DFT results

With r2SCAN, we obtain for Be substituting for Co in B2 CoGa (Pm-3m) (1 in 16) (remark: doubtful) a DOS within ~0.4 eV of E_F of 0.421 states/eV per atom, a spin polarisation in the vicinity of the Fermi level of 20.98 %, a total spin moment m_s of the cell of 5.536 μB and a largest local magnetic moment (spin contribution) of 0.911 μB. Calculations on a neutral Zr interstitial in Zr2C (P-3m1) (27-atom cell) with r2SCAN yield a DOS within ~0.4 eV of E_F of 0.791 states/eV per atom.